Simulation summary

Q: What does r2SCAN meta-GGA give for iridium-193 Mössbauer spectra of hexagonal Fe3 Ir1 in P6_3/mmc?
A: The δ(Ir) relative to metallic Ir is 1.24 mm/s.

Task: estimate the r2SCAN meta-GGA result for orthorhombic Fe1 Ir2 Si1 in Cmcm.
Answer: net magnetization 0.98 μ_B/atom